MACE-MPA-0 (machine-learned potential) predicts that MoPb2 (I4/mmm) has an enthalpy of formation of 0.65 eV atom⁻¹.
HSEsol predicts that monoclinic MgZn2S3 (Cc) (remark: doubtful: it includes the strain energy of another functional's geometry) has a total energy with respect to the Imm2-ordered phase of -0.299 meV atom⁻¹.
GGA-PBE gives orthorhombic Co3Al (Immm) a magnetization M of 1.10 μB per atom.
SevenNet-l3i5 (machine-learned potential) predicts that ZrMoN2 (P-3m1) has an atomic volume of 11.4 Å3/atom.